Calculated properties

adlayer of NH$_3$ on the Si termination of Mo$_5$Si$_3$(110), supercell area of 1.01 nm²
functional: rev-vdW-DF2
work function for an areal density of 1.0 adsorbates per nm²: 4.21 eV
average QTAIM (Bader) charge per adsorbate at 1.0 nm⁻²: 0.07 e
work function for an areal density of 2.0 adsorbates per nm²: 3.64 eV
average QTAIM (Bader) charge per adsorbate at 2.0 nm⁻²: 0.05 e
work function for an areal density of 3.0 adsorbates per nm²: 3.22 eV
average QTAIM (Bader) charge per adsorbate at 3.0 nm⁻²: 0.03 e

amorphous Ga2O3, one He atom, at one cell's lowest site, centred 2.51 Å from the nearest atom of the undisturbed glass, closest contact He to O 2.54 Å, at rest
functional: r2SCAN+rVV10
remark: a learned potential made the glass
ω$_{harm}$ of the guest (highest mode, fixed host): 280 cm^-1
rigid-host harmonic frequency ω of guest mode 2 (in descending order of frequency): 250 cm^-1
ω$_{harm}$ of the guest (3rd highest mode, fixed host): 210 cm^-1

Si$_4$O$_5$N$_2$/Si(001), Si dangling bond (backed by three Si, a centre of the Pb family) with added H near the interface, distance from interface 1 into the Si: 0.9 Å
functional: HSE
remark: one site in one model; a lower structure may be missing; this method missed its lab check
passivation energy relative to H$_2$ molecules (negative if exothermic) with the Fermi level at Si midgap: -0.93 eV

amorphous indium gallium zinc oxide with an atomic ratio of In:Ga:Zn = 2:1:3, H atom (neighbours Zn at 1.62 Å (which has 3 O), Zn at 1.74 Å (3 O); nearest O at 2.55 and 2.61 Å; H at 2.19 Å) at an O vacancy holding two H (charge 0; as two H on metals; the missing O was bonded to 1 In, 1 Ga and 2 Zn; nearest metals Ga at 1.9 Å, Zn at 2.1 Å, Zn at 2.1 Å, In at 2.4 Å and Zn at 3.3 Å)
functional: r²SCAN
remark: such values missed their lab check, which had only other elements; a learned potential made the glass
C_Q (e²qQ/h) of ²H: 0.081 MHz
EFG asymmetry parameter η: 0.10

InGaZnO$_4$ with an amorphous structure, O atom (of a hydroxyl; neighbours Ga at 1.90 Å (which has 4 O), In at 2.17 Å (5 O); H at 0.981 Å; 0.98 Å from the defect) at interstitial H (charge +1; as a hydroxyl; nearest metals Ga at 2.5 Å, Ga at 2.6 Å, In at 2.6 Å, Ga at 2.9 Å and Zn at 3.1 Å)
functional: LAK ΔSCF on r2SCAN geometries
remark: a learned potential made the glass; without the cell's charged background, about 0.2 eV higher per unit of positive charge
XPS chemical shift ΔE$_b$ of the O 1s level relative to its mean in the defect-free film: 1.96 eV

non-crystalline In-Zn oxide of metal composition In:Zn = 1:2, O atom (bonded to 1 In and 3 Zn at 1.96 to 2.18 Å), pristine structure from quench run 1
functional: HSE06 on r2SCAN geometries
remark: such values missed their lab check; a learned potential made the glass
C_Q(¹⁷O): 1.81 MHz

zinc-blende-type GaN alloyed with Ca and Si at cation fractions of 16.7% and 16.7%, respectively, unstressed, disorder represented by a single Ga$_{32}$Ca$_8$Si$_8$N$_{48}$ quasirandom cell
functional: r²SCAN
remark: not checked against measurements
a: 4.560 Å

rock-salt magnesium oxide, $\mathrm{Al_{i}}$ diffusion, path: the lowest for long-range travel, charge +3
functional: r²SCAN
remark: not checked against measurements
lowest principal component of the activation elastic dipole tensor, transition state minus the orientation average of the ground state (positive if the crystal expands): -1.8 eV
middle principal value of the elastic dipole difference between the transition state and the orientational average of the ground state, positive for expansion: 1.2 eV
largest eigenvalue of ΔP$_{ij}$ = P$_{ij}$(saddle) − ⟨P$_{ij}$(ground state)⟩ averaged over orientations (positive for lattice expansion): 1.2 eV

gaseous Zn(NEtMe)⁻, singlet, anion of: (ethylmethylamido)zinc
functional: ωB97X-D3(BJ)
zero-point energy E$_{ZP}$: 2.919 eV

antipolar orthorhombic (Pbca) Hf0.5Zr0.5O2 with Ge on 18.8% of the cation sites, stress-free, one quasi-random Hf13Zr13Ge6O64 cell
functional: HSE06 on r2SCAN+rVV10 geometries
remark: not checked against measurements
theoretical electronic band gap (counting any defect levels): 4.78 eV

gas-phase silylation reaction B(CH$_3$)$_3$ + Si$_2$H$_6$ → CH$_3$B(CH$_3$)SiH$_3$ + SiH$_3$CH$_3$
functional: CCSD(T)//ωB97X-D3(BJ)
remark: not checked against measurements
enthalpy barrier at 298 K with respect to the free reactants on the singlet potential energy surface: 164.7 kJ/mol

SiO$_2$(101) (α-cristobalite) with a surface hydroxyl density of 4.9 nm⁻² in the form of single silanols, etch step (*O)SiF3 + HF(g) → *OH + SiF4(g) (HF breaking the last Si-O back bond; once the site has reacted with 2 HF), 1.63 nm² supercell
functional: RPBE//r2SCAN+rVV10
remark: not checked against measurements
binding energy of the reactant on the surface before reaction (negative if bound): -0.38 eV
energy of reaction between the separated reactants and the separated products: -0.47 eV
ΔE$_{rxn}$ (separated reactants → separated products, most favourable site found): -0.52 eV
energy change from the separated reactants to the products as adsorbed, desorption not included: -0.23 eV
E$_{des}$ of the gaseous product: -0.24 eV

gas-phase reaction SiEt4 + HF → SiEt3F + C2H6
functional: ωB97M(2)//PBE0-D3(BJ)
heat of reaction at 298 K (ΔH, negative if exothermic): -151.5 kJ/mol

wurtzite gallium nitride (space group P6$_3$mc, No. 186), boron–vacancy complex (BGa–VGa), charge -1, spin 1, about C1 symmetry, nucleus: N with 3 Ga at 1.92 to 1.93 Å, 3.63 Å from the atom with the most spin
functional: HSE
¹⁴N isotropic hyperfine coupling constant: 18.6 MHz
dipolar hyperfine coupling T of ¹⁴N (A∥ = A$_{iso}$ + 2T): 19.1 MHz
¹⁴N nuclear quadrupole coupling constant: 4.07 MHz
EFG asymmetry parameter η: 0.02
spin density integrated over the atom's Voronoi cell: 0.840 electrons
PAW-sphere s spin population of the atom: 0.024 electrons

tetragonal rutile tin dioxide, carbon substituting for oxygen (CO), most stable geometry for each charge state
functional: HSE
remark: the supercell may bias an open shell's anisotropy; not checked against measurements
minimum eigenvalue of the elastic dipole tensor P(q = -1), electron chemical potential at the VBM (positive for a defect that expands the host): 10.0 eV
second-largest principal value of the elastic dipole tensor P$_{ij}$ at q = -1 with the Fermi level at the valence band edge (positive sign for expansion): 10.2 eV
elastic dipole tensor, max. principal value (q = -1, E$_F$ at VBM, > 0 for expansion): 11.7 eV

gas-phase ligand-exchange reaction NbF$_5$ + SiH$_2$I$_2$ → NbF$_4$I + SiH$_2$FI
functional: r2SCAN-D4//ωB97X-D3(BJ)
remark: not checked against measurements
enthalpy barrier at 298 K with respect to the free reactants on the singlet potential energy surface: 46.8 kJ/mol